According to RPBE on r²SCAN geometries, gold diffusion by exchange with a vacancy in nickel monosilicide (NiSi) (Pnma) (Si-site species + V_Si pair, cell setting with b < a < c) (remark: not checked against measurements; activation energies built on it missed their lab check) has an activation energy for migration in the [010] direction of 1.23 eV, an upper bound on the 3D migration barrier of 1.39 eV and a highest transition-state energy among the impurity hops, referenced to the ground-state impurity–vacancy complex of 0.23 eV.
At the HSE06 on r²SCAN+rVV10 geometries level, an interstitial proton attached to O at the 180° domain wall lying in the (100) plane of the polar o-phase (Pca2₁) of HfO2 (tetragonal mode preserved across the wall, polar layers in registry, charge state +1, defect at (0.25, 0.75, 0.25) in the nonpolar parent cell, 3-fold coordinated O site, one defect per 51 Å² of wall) (remark: not checked against measurements; the fixed cell favours places midway through a step; uncorrected for its images' field, which can attract the wall) shows a binding energy of the defect to the domain wall, positive for attraction of 0.005 eV.
According to optB88-vdW//rev-vdW-DF2, the reaction Ti(N(CH3)2)2Cl2* → Ti(N(CH3)2)2Cl* + Cl* on Al-terminated Al3Ti(110) (remark: this method puts whole depositions too far uphill) has a ΔE_r (each adsorbed species calculated separately) of 0.15 eV.
According to r²SCAN+rVV10, an isolated slab with 6 metal-atom layers built from bulk ferroelectric Pca21 HfO2 in the (001) orientation (c as the polar axis, uptake of 1 H2O per surface plus transfer of 1 H⁺ from the positive to the negative surface, cell area 26 Å²) (remark: not checked against measurements) has a mean cation Bader charge Q_B in cation layer 1 from the positively polarised surface of 2.62 e, a mean cation Bader charge Q_B in cation layer 2 from the positively polarised surface of 2.66 e, a mean cation Bader charge Q_B in cation layer 3 from the positively polarised surface of 2.66 e, a mean cation Bader charge Q_B in cation layer 4 from the positively polarised surface of 2.66 e, a mean cation Bader charge Q_B in cation layer 5 from the positively polarised surface of 2.66 e and a mean cation Bader charge Q_B in cation layer 6 from the positively polarised surface of 2.66 e.
At the PBE0-D3(BJ) level, the gas-phase reaction SnCl4(NHMe2) → SnCl4 + HNMe2 shows a d(Sn-N) to the leaving ligand in the reactant of 2.351 Å, a total Wiberg-Mayer bond index to the leaving ligand of 0.36, a relaxed force constant of the cleaved bond, before cleavage of 73 N/m, a Bader fragment charge of the leaving ligand before dissociation of 0.16 e and a bond snapping energy (electronic, unrelaxed fragments) of 150 kJ mol⁻¹.
According to HSE06 at r²SCAN's lattice, the complex formed by substitutional scandium on the hafnium site and a hydrogen interstitial defect in HZO (HfZrO4) (Pc) (polar orthorhombic phase, alternating Hf and Zr (001) layers, charge state -2, C1 symmetry) has a bond length r(H–Zr) in the defect centre of 1.961 Å.
According to transition-state theory on optB88-vdW//r²SCAN+rVV10, the reaction HfCp(NMe2)3 → C11H22HfN3* + H* (by C-H scission; HfCp(NMe2)3 = (cyclopentadienyl)tris(dimethylamido)hafnium) at a full inhibitor layer of ethanethiol (bound by EtSH → C2H5S* + ½ H2; 6.3 per nm²) on bare Ru(0001) slab (in-plane cell area 1.57 nm², pressure of the gas 10 Pa) (remark: not checked against measurements; an unconfirmed saddle; with estimated vibrations) has an Arrhenius activation energy E_a with the adsorbed state as initial state, T = 250 °C of 2.65 eV, a base-10 logarithm of the unimolecular rate constant from the adsorbed state in s⁻¹ at 250 °C of -17.1 and a log10 of the fraction of impinging molecules that react at 250 °C of -29.6.
At the LC-ωPBE-D3(BJ)/SMD//B3LYP-D4 level, the aqueous cleavage of the Si-O bond of Si(OH)3-OZr(OH)3 (a cluster model of a silicate of Zr) by HF with H3O⁺ (3 further explicit waters, etchant at 1 mol/L, its parts already together, associative path) (remark: this method missed its lab check; includes the metal's uptake of water; the metal may hold too few waters; forms with a further bridge, which can be much lower, were left out) shows a relative Gibbs energy of the pre-reactive complex (25 °C, separated reactants as zero) of -77.7 kJ mol⁻¹, a relative Gibbs energy of TS1 (Si-F formation, 25 °C, separated reactants taken as zero) of -35.0 kJ mol⁻¹, a relative free energy ΔG of the adduct IM1 at 25 °C (separated reactants taken as zero) of -46.9 kJ mol⁻¹, a Gibbs free energy change from the isolated reactants to the second transition state (involving 3 H transfers) at 25 °C of -29.5 kJ mol⁻¹, a second-intermediate free energy referenced to the free reactants (adduct, 25 °C) of -58.9 kJ mol⁻¹ and a ΔG(separated reactants → Si-O cleavage TS3) at 25 °C of -32.4 kJ mol⁻¹.
At the transition-state theory on rev-vdW-DF2//r²SCAN+rVV10 level, the reaction [C4H10O3P]* + Mo(CO)6 → [C4H10O3P]Mo(CO)5* + CO at a full inhibitor layer of butylphosphonic acid (bound by BuPO3H2 → PC4H10O3* + ½ H2; 5.4 per nm²), less one molecule per cell, on bare W(110) slab (in-plane cell area 1.48 nm², pressure of the gas 10 Pa) (remark: not checked against measurements; a higher saddle may lie on the way; from a constrained structure, not a true saddle; the reference layer relaxed to a lower form; the separated products may be too high; with estimated vibrations) shows a lg(r_net / s⁻¹) per site, competing pathways excluded, T = 150 °C of -22.2, a lg(r_net / s⁻¹) per site, competing pathways excluded, T = 250 °C of -18.4 and a lg(r_net / s⁻¹) per site, competing pathways excluded, T = 350 °C of -15.7.
According to PBE0-D3(BJ)//ωB97X-D3(BJ), the gas-phase dissociation Co(CO)(NO)(SMe2) → Co(NO)(SMe2) + CO (remark: not checked against measurements) has a ΔE_diss(0 K) of 1.66 eV.
At the r2SCAN meta-GGA level, a Zn atom (bonded to 4 O at 1.92 to 2.02 Å) in amorphous InGaZnO4 (defect-free, quenched sample 8) (remark: such values missed their lab check; a learned potential made the glass) shows a nuclear quadrupole coupling constant C_Q of ⁶⁷Zn of 18.7 MHz and a quadrupole asymmetry parameter η of 0.49.
According to r²SCAN+rVV10, oxygen substituting for sulfur in a free-standing black-phosphorus-like puckered GeS monolayer (remark: not checked against measurements) has a neutral formation energy from O2 gas and α-S of -1.50 eV.
At the r2SCAN meta-GGA level, a silicon vacancy in silicon-I (most stable geometry for each charge state) shows a lowest eigenvalue of the elastic dipole tensor in charge state +1, with the Fermi level at the VBM (positive for lattice expansion) of -7.9 eV, an elastic dipole tensor, middle principal component, q = +1, E_F at VBM, positive if the defect expands the lattice of -7.9 eV and a maximum eigenvalue of the elastic dipole tensor P_ij for q = +1 and E_F = E_VBM (positive = expansive) of 1.4 eV.
At the HSE06-D3(BJ)//r²SCAN+rVV10 level, the reaction O-H* + Hf(MeCp)2Me2 → O-Hf(MeCp)2Me* + CH4 (Hf(MeCp)2Me2 = dimethylbis(methylcyclopentadienyl)hafnium) at a full inhibitor layer of acetic acid (bound by AcOH + OH* → C2H3O2* + H2O; 3.4 per nm²), less one molecule per cell, on OH-terminated amorphous SiO2 (4.1 OH nm⁻²) (slab cell with a surface area of 1.45 nm²) (remark: not checked against measurements; an unconfirmed saddle; one patch of a glass that a learned potential made; the slab has a lower form) shows an apparent barrier (transition state vs. separated reactants) of -0.12 eV, an activation barrier from the adsorbed state of 0.74 eV and a change in transition-state energy on inhibition, inhibited minus uninhibited, most favourable site on each surface of 0.47 eV.
According to r2SCAN meta-GGA, Cu substituting for Co at the coincidence interface of Si-terminated CoSi2(111) with Ti(0001) (on the Co site 1.6 Å from the interface, 1 solute atom per 0.86 nm², 7:12 surface cell match, 10.9° rotation, Ti strained by -2.2% and -2.2%) (remark: not checked against measurements; an idealized interface, with no sites tried inside the Ti; the partner has distorted; the host has moments that may be an artifact; the interface was relaxed in a higher electronic state) has a bulk-to-segregation-site energy difference for the solute, substitutional in bulk CoSi2 as reference (negative = exothermic segregation) of 0.03 eV.
At the r2SCAN meta-GGA level, substitutional tungsten on the silicon site in 4H-silicon carbide (P63mc) (+2 charged defect on a quasi-cubic Si site of the 4H lattice) shows a W displacement from the ideal lattice site of 0.05 Å.
At the HSE06 on r²SCAN geometries level, heavily La-doped In2O3 (Ia-3) with 3.12% substitution on the In sublattice (9.5×10²⁰ cm⁻³) (neutral impurity under periodic boundary conditions, site surrounded by 6 O, site-symmetry group 2, cell held at the undoped r2SCAN lattice, without spin-orbit coupling) (remark: not checked against measurements; another form is close in energy, and other methods may prefer it) shows a change in VBM energy due to doping, with the host atom cores as reference of -0.019 eV, a Bloch character retained by the valence band edge of 96 %, a proportion of the VBM wavefunction residing on La of 0.5 %, a host-core-aligned shift of the conduction band minimum (CBM) with doping of 0.115 eV, a spectral weight retained by the conduction band edge of 95 % and a proportion of the CBM wavefunction residing on La of 0.3 %.
At the HSE06 on r²SCAN+rVV10 geometries level, antipolar o-Hf0.5Zr0.5O2 (Pbca) with Si substituted at 6.25% of the cation sites (ε_xx = ε_yy = -1% referred to the polar phase's (111) plane, this phase's own lowest-energy orientation, one SQS realization, Hf15Zr15Si2O64) (remark: not checked against measurements) shows a total energy difference with respect to the Pca2_1 ferroelectric film of 21.8 meV per formula unit.
At the ωB97M-V/C-PCM//B3LYP-D4 with no outer waters and a literature proton hydration energy level, C6H16NO3⁺ = C6H15NO3 + H⁺ in aqueous solution (ligand, in any protonation state: triethanolamine) (remark: the same calculation in ωB97M-V/SMD missed its lab check) shows a pK_a at 25 °C of 6.2.
At the DFT-LDA level, o-ZrO2 (Pca2₁, polar) ((001) film, 0% biaxial strain, single domain, axis 1 = long axis, axis 3 ∥ P (fluorite reference)) (remark: not checked against measurements) shows a d33,eff of a clamped film along the film normal of -4.77 pm/V.
At the B2GP-PLYP-D3(BJ)//ωB97X-D3(BJ) level, gaseous MoCp(CO)⁻ (quintet, anion of: carbonyl(cyclopentadienyl)molybdenum) (remark: a ground state's spin is unsure) shows a triplet–quintet electronic energy gap, E(triplet) − E(quintet) of 0.00 eV.
At the r2SCAN meta-GGA level, interstitial C at the asymmetric 52.2° grain boundary (3 -4 0)/(2 -11 10) (Σ75) in fcc Rh (site ranked 73 of 141 from the most stable by a learned potential, 0.92 solute atoms per nm²) shows a shortest C–Rh interatomic distance of 1.99 Å, a Bader-analysis charge state of the carbon solute (negative = electrons gained) of -0.59 e and a carbon solute atomic volume from Voronoi tessellation of 8.3 Å3.
According to r²SCAN on r²SCAN+rVV10 geometries, a C atom (bonded to H and 2 C, and to Ti of the surface) of intact adsorbed (benzene)(1,3-cyclohexadiene)ruthenium on bare TiN(100) (coverage 0.86 per nm²) (remark: partly dissociated, with a bond stretched by over 18%) has a Q_Bader of C (ground state) of -0.15 e, a Bader charge on C in the core-hole state, including the charge of the hole of -1.32 e and a screening electrons gained by the adsorbate with the core hole (Bader count, which overstates charge transfer) of 0.84.
According to ωB97X-D3(BJ), gaseous InH(OtBu)⁻ (singlet, anion of: (tert-butoxo)hydridoindium) has a distance from the indium centre to a ligand hydrogen atom of 1.911 Å, an internuclear separation R(In–O) of 2.131 Å and a θ(H–In–O) of 97 °.